compound; space group; measured; theory; largest spin moment on one atom [μB]
Rb2FeF5; P4/mmm; Rb2FeF5 (Pnma): ordered moment = 3.4 μB (for Fe, extrapolated to low temperature, non-collinear, neutron diffraction); B1WC; 4.242